DFT results

At the DFT-PBEsol level, CaMgPt2Al2 [P-3m1] shows an elastic stiffness coefficient c33 of 74.30 GPa, an elastic stiffness coefficient c44 of 32.09 GPa, a νH of 0.293, a speed of sound (longitudinal, polycrystalline) of 4.147 km/s, a transverse acoustic velocity vT in polycrystalline form of 2.244 km/s and a Debye characteristic temperature from elastic data of 281.6 K.
At the DFT-PBEsol level, In4Ga3N7 [I-4m2] shows an elastic stiffness coefficient c33 of 212.5 GPa, an elastic stiffness coefficient c44 of 96.35 GPa, a νH of 0.306 and a calculated Vickers hardness (empirical relation) of 10.44 GPa.